Computed values

## CaSnO3 in R-3, temperature: 300, carriers: electrons, doping: 19
AMSET in r2SCAN with spin-orbit coupling results
mobility of electrons at 300 K by AMSET: 116 cm²/(V s)
Seebeck coefficient with 10¹⁹ electrons per cm³ at 300 K by AMSET: -152 μV/K
peak power factor with electrons at 300 K by AMSET: 3.5 μW/(cm K²)
experiment: CaSnO3 (Pnma): electron mobility 42 cm²/(V s) (film, 3.3e+19 carriers per cm³, 298 K, La-doped n-type, epitaxial, maximum value)

## Li2HgSnTe4 in I-4, temperature: 300, carriers: electrons, doping: 19
derived from HSE06 and from r2SCAN's bands with HSE06's correction to the gap (with spin-orbit coupling) results
theoretical band gap with spin-orbit coupling: 1.49 eV